Computed values

Formula & Space group & Method & B0 [GPa] \\
\hline
HfNbN2 & P-6m2 & PBEsol & 306 \\